Simulation summary

formula & space group & functional & remark & top zone-centre optical mode [cm^-1] \\
\hline
strontium orthovanadate & C2, #5 & PET-OMat-S (machine-learned potential) & without LO-TO splitting & 863 \\
Au4Ag & C2/m & SevenNet-l3i5 (machine-learned potential) & doubtful; without LO-TO splitting & 122 \\
Mn$_{2}$Fe & C2/c, #15 & MEAM (force field) & without LO-TO splitting & 236 \\
CuAu$_{5}$Sn$_{4}$ & I4, #79 & PBEsol & without LO-TO splitting & 187 \\
In4AlN5 & Cm & PET-MAD-S 1.6 (machine-learned potential) & without LO-TO splitting & 678 \\
Ti$_{2}$PdZn & I4/mmm, #139 & PET-MAD-S 1.6 (machine-learned potential) & without LO-TO splitting & 289 \\
ZrV$_{4}$Ru$_{5}$ & P4/mmm, #123 & MACE-MPA-0 (machine-learned potential) & without LO-TO splitting & 259 \\
Sr$_{4}$S$_{3}$ & R$\bar{3}$m, #166 & PBEsol & without LO-TO splitting & 246 \\
BaMn2C2 & I4/mmm & SevenNet-0 (machine-learned potential) & without LO-TO splitting & 522 \\
Ti$_{2}$MoAu & P4/mmm, #123 & MACE-MPA-0 (machine-learned potential) & without LO-TO splitting & 260 \\
Mo3RuCo2Si3 & P3m1 & PBEsol & without LO-TO splitting & 349 \\
NbRu$_{5}$Si$_{4}$ & P4/mmm, #123 & PET-OMAD-S (machine-learned potential) & without LO-TO splitting & 443 \\
FeCo$_{5}$Al$_{6}$ & Cmmm, #65 & EAM (force field) & without LO-TO splitting & 336 \\
CoNi$_{2}$InSb & P$\bar{6}$m2, #187 & SevenNet-0 (machine-learned potential) & without LO-TO splitting & 221 \\
BaSn$_{2}$Te$_{3}$ & P$\bar{1}$, #2 & PBEsol & without LO-TO splitting & 147 \\
ordered Cd$_{0.25}$Zn$_{0.75}$S$_{0.5}$Te$_{0.5}$ & P3m1, #156 & PBEsol & without LO-TO splitting & 315 \\